First-principles data

[DD-r2SCAN + one-dimensional multiphonon theory with HSE06 coupling] tetragonal SrTiO3 in I4/mcm, Os on Ti's site, net spin 2 μB at charge +2 and 3 μB at charge +1 (remark: the carrier changes its orbital on the way; depends on the cell's size; may include a distortion of the host itself; from an extrapolated curve; such values missed their lab check badly, and real capture can be far faster): direct multiphonon-emission cross section for valence-band hole capture at 300 K, q = +1 = 5e-17 cm²
[r2SCAN on HSE06 geometries] HfSiO4 in I41/amd, La on Hf's site next to Si on Hf's site, charge -2, spin 1/2, about C1 symmetry, nucleus: O with 2 Si at 1.64 to 1.71 Å and 1 La at 2.46 Å, 1.71 Å from the atom with the most spin (remark: in a test radical the isotropic part was over 25% off the all-electron value): Fermi contact hyperfine coupling a_iso of ¹⁷O = -58.9 MHz, electron–nuclear dipolar coupling constant T for ¹⁷O (A∥ = A_iso + 2T) = -5.75 MHz
[LAK on r2SCAN geometries] amorphous In-Ga oxide (In:Ga = 1:1), In atom (with a share of the trapped electrons; neighbours O at 2.04, 2.17, 2.22 and 2.44 Å; nearest metal Ga at 2.79 Å; 1.78 Å from the defect) at an O vacancy with one H 4.3 Å away (charge -1; as H on metal; the missing O was bonded to 1 In and 2 Ga; the metals nearest to the vacant site are Ga at 1.6 Å, Ga at 1.7 Å, In at 1.8 Å, Ga at 2.7 Å and Ga at 4.2 Å) (remark: such values missed their lab check, which had only other elements; a learned potential made the glass; metals trap two of the electrons, and in HSE06 such forms are almost never as stable as charge +1): ¹¹⁵In quadrupole coupling C_Q (eQV_zz/h) = 238 MHz, electric-field-gradient (EFG) asymmetry η = 0.63
[HSE] Si3N4 on the polar planes of GaN, N atom (bonded to 1 N at 1.61 Å and 2 Si at 1.69 to 1.78 Å; 0.0 Å from the defect's centre; 3.6 Å into the amorphous Si3N4 from the interface at the Ga face (0001) of GaN) at an N dangling bond (backed by two Si) (charge +1; 3.6 Å into the amorphous Si3N4 from the interface at the Ga face (0001) of GaN) in a stack (remark: one small model of the interface): N IAO charge (ground state) = -0.79 e